First-principles data

Task: estimate the transition-state theory with Eckart tunneling on ωB97M-V//ωB97X-D3(BJ) result for the gas-phase reaction Al(CH3CH(CH3)O)(CH3)2 + cyclo[OSiH2OSiH2] → Al(OSiH2OSiH2CH3)(CH3CH(CH3)O)(CH3) (second reactant: a molecular model of a siloxane ring of two Si; surface modeled: silica) (remark: not checked against measurements; overstated, as the saddle lies below the reactants).
Answer: log10 of the reaction probability per collision (100 °C, high-pressure limit) -0.7, log10 of the reaction probability per collision (200 °C, high-pressure limit) -1.9, log10 of the reaction probability per collision (300 °C, high-pressure limit) -2.8 and log10 of the reaction probability per collision (400 °C, high-pressure limit) -3.4

Task: estimate the transition-state theory with Eckart tunneling on ωB97M-V//ωB97X-D3(BJ) result for the metathesis reaction MoF₆ + AlH(CH₃)₂ → MoHF₅ + Al(CH₃)₂F in the gas phase (remark: not checked against measurements; overstated, as the saddle lies below the reactants; the pair may be trapped as a complex).
Answer: log10 of the reaction probability per collision (100 °C, high-pressure limit) -4.5, log10 of the reaction probability per collision (200 °C, high-pressure limit) -4.5, log10 of the reaction probability per collision (300 °C, high-pressure limit) -4.5 and log10 of the reaction probability per collision (400 °C, high-pressure limit) -4.5

Q: What does transition-state theory on optB88-vdW//r2SCAN+rVV10 give for the reaction OH* + nPrCOOH → C4H7O2* + H2O (nPrCOOH = butanoic acid) on amorphous HfO₂ with 6.7×10¹⁴ OH/cm² (1.19 nm² cell, gas at 10 Pa) (remark: r2SCAN+rVV10 missed its lab check on sticking probabilities; an upper limit; no saddle was found; one patch of a glass that a learned potential made; with estimated vibrations)?
A: The log10 of the reaction probability per collision (250 °C) is 0.0.

Task: estimate the transition-state theory on r2SCAN+rVV10 result for the reaction O-H* + MoO2Cl2 → O-MoO2Cl* + HCl at a full inhibitor layer of acetylacetone (enol) (bound by Hacac + OH* → C5H7O2* + H2O; 3.0 per nm²), less one molecule per cell, on hydroxylated monoclinic ZrO₂(-111) facet bearing 4.5 bridging OH groups per square nanometer (1.33 nm² cell, gas at 10 Pa) (remark: not checked against measurements; from a constrained structure, not a true saddle; the reference layer relaxed to a lower form; with estimated vibrations).
Answer: log10 of the reaction probability per collision (400 °C) 0.0

Task: estimate the transition-state theory on r2SCAN+rVV10 result for the reaction [C5H7O2]* + Ru(PhEt)(Et-chd) → [C5H7O2]Ru(PhEt)* + Et-chd (Ru(PhEt)(Et-chd) = (1-ethyl-1,4-cyclohexadiene)(ethylbenzene)ruthenium) at a full inhibitor layer of acetylacetone (enol) (bound by Hacac → C5H7O2* + ½ H2; 3.4 per nm²), less one molecule per cell, on bare TiN(100) (1.78 nm² cell, gas at 10 Pa) (remark: not checked against measurements; a higher saddle may lie on the way; from a constrained structure, not a true saddle; with estimated vibrations).
Answer: log10 of the reaction probability per collision (250 °C) -21.2

Q: What does transition-state theory with Eckart tunneling on ωB97M-V//ωB97X-D3(BJ) give for the silylation channel of the gas-phase VOCl₃ + SiH₄ reaction leading to VO(SiH₃)Cl₂ + HCl (remark: not checked against measurements)?
A: The log10 of the reaction probability per collision (100 °C, high-pressure limit) is -25.4, the log10 of the reaction probability per collision (200 °C, high-pressure limit) is -20.7, the log10 of the reaction probability per collision (300 °C, high-pressure limit) is -17.6 and the log10 of the reaction probability per collision (400 °C, high-pressure limit) is -15.4.

Q: What does transition-state theory on optB88-vdW//r2SCAN+rVV10 give for the reaction MoF6 → MoF5* + F* at a full inhibitor layer of bis(dimethylamino)dimethylsilane (bound by SiMe2(NMe2)2 + H* → SiC4H12N* + C2H7N; 1.8 per nm²) on amorphous Al₂O₃ with 7.2×10¹⁴ OH/cm² (1.11 nm² cell, gas at 10 Pa) (remark: not checked against measurements; from a constrained structure, not a true saddle; one patch of a glass that a learned potential made; other bonds change too; the slab has a lower form; the top may be a constrained point on the way into the layer; with estimated vibrations)?
A: The log10 of the reaction probability per collision (400 °C) is -1.7.

Q: What does transition-state theory with Eckart tunneling on ωB97M-V//ωB97X-D3(BJ) (ωB97X-V for some structures) give for the gas-phase reaction MoOF4 + cyclo[OSiH2OSiH2OSiH2] → MoO(OSiH2OSiH2OSiH2F)F3 (second reactant: a molecular model of a siloxane ring of three Si; surface modeled: silica) (remark: not checked against measurements)?
A: The log10 of the reaction probability per collision (100 °C, high-pressure limit) is -8.2, the log10 of the reaction probability per collision (200 °C, high-pressure limit) is -7.5, the log10 of the reaction probability per collision (300 °C, high-pressure limit) is -7.1 and the log10 of the reaction probability per collision (400 °C, high-pressure limit) is -6.7.

Task: estimate the transition-state theory on optB88-vdW//r2SCAN+rVV10 result for the reaction H2 → H* + H* on bare iridium(111) (1.02 nm² cell, gas at 10 Pa) (remark: r2SCAN+rVV10 missed its lab check on barriers; no saddle was found).
Answer: log10 of the reaction probability per collision (250 °C) 0.0

Task: estimate the transition-state theory with Eckart tunneling on ωB97M-V//ωB97X-D3(BJ) result for the gas-phase protolysis CoCp(CO)2 + N2H4 → Co(NH2NH)(CO)2 + CpH (remark: this method missed its lab check on rates).
Answer: log10 of the reaction probability per collision (100 °C, high-pressure limit) -27.0, log10 of the reaction probability per collision (200 °C, high-pressure limit) -22.6, log10 of the reaction probability per collision (300 °C, high-pressure limit) -19.6 and log10 of the reaction probability per collision (400 °C, high-pressure limit) -17.5

Task: estimate the transition-state theory on r2SCAN+rVV10 result for the reaction Hf(NO3)4 → HfN4O12* (with its ring open) at a full inhibitor layer of bis(dimethylamino)dimethylsilane (bound by SiMe2(NMe2)2 → SiC4H12N* + C2H6N*; 1.3 per nm²), less one molecule per cell, on bare tungsten(110) (1.48 nm² cell, gas at 10 Pa) (remark: not checked against measurements; an upper limit; with estimated vibrations).
Answer: log10 of the reaction probability per collision (250 °C) 0.0

Q: What does transition-state theory with Eckart tunneling on ωB97M-V//ωB97X-D3(BJ) give for the silylation channel of the gas-phase AlH(CH₃)₂ + SiHCl₃ reaction leading to Al(SiCl₃)(CH₃)₂ + H₂ (remark: not checked against measurements)?
A: The log10 of the reaction probability per collision (100 °C, high-pressure limit) is -19.0, the log10 of the reaction probability per collision (200 °C, high-pressure limit) is -16.2, the log10 of the reaction probability per collision (300 °C, high-pressure limit) is -14.4 and the log10 of the reaction probability per collision (400 °C, high-pressure limit) is -13.0.